Crystal & Space group & Case & Method & Result \\
\hline
Cs₂Rh₃S₄ & Fmmm & - & r2SCAN+rVV10 & electron density-of-states effective mass 10 m0; effective conduction band density of states (300 K) 8.1e+20 cm⁻³; energy of the next same-spin conduction band above the lowest conduction band 0.21 eV; hole effective mass mh* 2.4 m0; valence-band density-of-states effective mass 2.8 m0; VB effective density of states at room temperature 1.2e+20 cm⁻³ \\
FeSc2NpO8 & Cmmm & - & r2SCAN+U & per-atom electron population of the occupied Np(5f) states 3.4; occupied Np 5f band center relative to the valence band maximum -2.39 eV; per-atom electron population of the occupied O(2p) states 4.8; occupied O 2p band center relative to the valence band maximum -2.25 eV \\
Ta₃O₂ & Aem2 & - & r2SCAN & rigidity modulus 97.8 GPa; Young's modulus (Y) 253 GPa; lateral contraction ratio ν 0.29; density 13.4 g/cm³; incompressibility K 203 GPa; universal anisotropy factor AU 0.37 \\
Mg2Pt9Sn & P4/mmm & - & r2SCAN & maximum ρλ over the transport axes 18.7 ×10⁻¹⁶ Ω m² \\
Tl₂PbCeS₄ & P2/m & - & r2SCAN+rVV10 & electron density-of-states effective mass 15 m0; effective conduction band density of states (300 K) 1.4e+21 cm⁻³; energy separation to the next conduction band 0.00 eV; hole effective mass mh* 0.52 m0; valence-band density-of-states effective mass 1.1 m0; VB effective density of states at room temperature 2.8e+19 cm⁻³ \\
Rb2Zn3ScF12 & R-3m & - & r2SCAN & ΔHf -2.95 eV/atom \\
Ir₂Zn₃Al₈ & Cmmm & 193Ir Mössbauer spectroscopy & r2SCAN & δIS (Ir, rel. to Ir metal) 0.95 mm/s \\
CaY₅Bi₆ & C2/m & - & r2SCAN+rVV10 & ħω_p (intraband, unscreened) 2.73 eV; energy of the lowest plasmon mode 14.51 eV; interband absorption onset energy 0.44 eV; solar absorptance of an opaque sample 61 %; visible light transmittance of a 10 nm film 42 %; width of the photon-energy range with hyperbolic dispersion 0.00 eV \\
potassium metaantimonate (KSbO₃) & Fd3̄m & - & r2SCAN & theoretical band gap 2.14 eV \\
C₂₆H₁₄Cl₂N₂O₄ & P1̄ & - & r2SCAN+rVV10 & electron effective mass along a direction 19° from the reciprocal axis c* 0.62 m0; effective electron mass at 15° to the [111̄] direction 5.4 m0 \\
Y₂Ni₃Ge₂ & C2/m & - & r2SCAN & average atomic basin volume of yttrium from Bader analysis 15.2 Å3; average atomic basin volume of nickel from Bader analysis 15.6 Å3; average atomic basin volume of germanium from Bader analysis 19.4 Å3 \\
BaRhZn₂ & R3̄m & - & r2SCAN & volume-normalised absorption cross-section of a small spherical particle in water over 400–700 nm 22 μm²/μm³; volume-normalised absorption cross-section of a small spherical particle in water over 700–1350 nm 5.5 μm²/μm³ \\